Simulation summary

DFT-LDA predicts that ThCr2Si2-type Co2LaP2 (101) (slab thickness = 3.5 Å) has a work function Φ of 4.67 eV. hybrid DFT (HSE06) predicts that a Cr_Cu center in infinite-layer CuSrO2 (space group P4/mmm) (site fraction 1/8) (remark: doubtful: differences from other cells or methods may come from unequal k-meshes, smearings or other settings) has a largest atomic spin magnetic moment of 3.063 Bohr magnetons.